Ga₂YLa(110) surface (P4/mmm), 10.2 Å thick film | HSE06 hybrid DFT (remark: doubtful: it includes the strain energy of another functional's geometry) | specific surface energy: 1.00 J/m^2
Cu₂WHf₅ (Fmmm) | r2SCAN meta-GGA | DOS near E_F (about ±0.4 eV): 0.915 states/eV per atom